{"compound": "elementary step CHNC* + * → CH* + CN* on Ru(0001)", "method": "r2SCAN+rVV10//rev-vdW-DF2", "remark": "the same calculation in rev-vdW-DF2 missed its lab check", "forward activation barrier from the adsorbed reactant [eV]": 0.51}
{"compound": "decomposition of surface-bound NH3 to surface-bound NH2 and hydrogen adatom on Rh(111)", "method": "rev-vdW-DF2", "remark": "this method missed its lab check", "forward activation barrier from the adsorbed reactant [eV]": 1.37, "transition-state energy referenced to the vapor-phase reactant [eV]": 0.23}
{"compound": "decomposition of surface-bound BHOH to surface-bound BOH and hydrogen adatom on Mo(111)", "method": "RPBE//rev-vdW-DF2", "forward activation barrier from the adsorbed reactant [eV]": 0.24}